{"compound": "low-density non-crystalline InGaZnO₄ (mass density 4.75 g/cm³)", "system": "In atom (bonded to 5 O; 2.51 Å from the defect) at interstitial H (charge -1; as a hydroxyl; nearest metals Ga at 2.4 Å, In at 2.5 Å, Zn at 2.7 Å, In at 2.9 Å and In at 3.0 Å)", "method": "DFT (r2SCAN)", "remark": "such values missed their lab check, which had only other elements; a learned potential made the glass; metals trap two of the electrons, and in HSE06 such forms are almost never as stable as charge +1", "¹¹⁵In quadrupole coupling C_Q (eQV_zz/h) [MHz]": -173, "EFG asymmetry parameter η": 0.68}
{"compound": "amorphous indium gallium oxide with an atomic In:Ga ratio of 3:1", "system": "In atom (bonded to 5 O; to 6 O without the defect; 3.61 Å from the defect) at interstitial H (charge -1; as H on metal; nearest metals In at 1.8 Å, In at 2.0 Å, Ga at 2.4 Å, In at 2.9 Å and In at 3.5 Å)", "method": "DFT (r2SCAN)", "remark": "such values missed their lab check, which had only other elements; a learned potential made the glass; usually not the lowest form at this charge; includes a lasting rearrangement of the glass", "¹¹⁵In quadrupole coupling C_Q (eQV_zz/h) [MHz]": -229, "EFG asymmetry parameter η": 0.81}